{"compound": "ScTaC₂", "space_group": "R3̄m, #166", "method": "DFT (PBE)", "shear modulus G [GPa]": 175.3, "Young's modulus [GPa]": 420}
{"compound": "sodium superoxide (NaO₂)", "space_group": "Immm, #71", "method": "DFT (r2SCAN)", "shear modulus G [GPa]": 11, "Young's modulus [GPa]": 30}
{"compound": "calcium diboride (CaB₂)", "space_group": "P6/mmm, #191", "method": "DFT (PBE)", "shear modulus G [GPa]": 105, "Young's modulus [GPa]": 245}
{"compound": "MoOsIr", "space_group": "P2/m", "method": "DFT (r2SCAN)", "shear modulus G [GPa]": 215, "Young's modulus [GPa]": 537}
{"compound": "EuPd₂Si₂", "space_group": "I4/mmm, #139", "method": "DFT (r2SCAN)", "shear modulus G [GPa]": 52, "Young's modulus [GPa]": 135}
{"compound": "Ti2CCl2", "space_group": "P-3m1", "method": "r²SCAN+rVV10", "shear modulus G [GPa]": 40, "Young's modulus [GPa]": 100}
{"compound": "PaNSe", "space_group": "P4/nmm, #129", "method": "r²SCAN+rVV10", "shear modulus G [GPa]": 79.6, "Young's modulus [GPa]": 200}
{"compound": "PrMn2Si2", "space_group": "I4/mmm", "method": "DFT (PBE)", "shear modulus G [GPa]": 72.9, "Young's modulus [GPa]": 181}
{"compound": "Cr₃AlC", "space_group": "Pm3̄m, #221", "system": "ISPIN = 1", "method": "DFT (r2SCAN)", "shear modulus G [GPa]": 116, "Young's modulus [GPa]": 300}
{"compound": "Gd₄Cd₂As₅", "space_group": "P3̄m1, #164", "method": "DFT (r2SCAN)", "shear modulus G [GPa]": 42, "Young's modulus [GPa]": 106}
{"compound": "L12 TiRh₃", "method": "DFT (PBE)", "shear modulus G [GPa]": 129, "Young's modulus [GPa]": 326}
{"compound": "LiMgN", "space_group": "F-43m", "method": "DFT (r2SCAN)", "shear modulus G [GPa]": 91.5, "Young's modulus [GPa]": 214}
{"compound": "Ti2VB4C", "space_group": "P63/mmc", "method": "DFT (r2SCAN)", "shear modulus G [GPa]": 238.4, "Young's modulus [GPa]": 552}
{"compound": "C14 YOs₂", "space_group": "P6₃/mmc, #194", "method": "DFT (r2SCAN)", "shear modulus G [GPa]": 50, "Young's modulus [GPa]": 138}
{"compound": "HfNiAs", "space_group": "Pnma, #62", "method": "DFT (r2SCAN)", "shear modulus G [GPa]": 74, "Young's modulus [GPa]": 194}
{"compound": "Na₄O(O₂)", "space_group": "C2/m, #12", "method": "DFT (PBE)", "shear modulus G [GPa]": 24.4, "Young's modulus [GPa]": 62}